Computed values

Within WC, HfSi (No. 194) (remark: doubtful: it includes the strain energy of another functional's geometry) is found to have an energy relative to the Pnma structure of 743.3 meV/atom.